Cs2 Fe1 O5 Rb4 Zn1 (Cm, No. 8)
functional: r2SCAN+U
energy above hull: 0.0 meV/atom
density: 4.47 g/cm³

SrTb2Fe2O7 (P42/mnm)
functional: r2SCAN+U
remark: 4f levels left out
energy above hull: 0.0 meV/atom
density: 7.05 g/cm³
net moment without 4f moments: 0.00 μB per formula unit